{"formula": "cubic InCoIrHf", "sg": "#216", "xc": "PBEsol", "volume [Å³/atom]": 15.8}